DFT results

Hf2V3Co (R-3m) by DFT-HSE06 → formation energy per atom -0.1 eV per atom
Bi2Se2Te (Immm) by GAM → formation energy per atom -0.2 eV per atom; vs experiment: Bi2Se2Te (R-3m): formation enthalpy -128 kJ/mol, or -0.265 eV/atom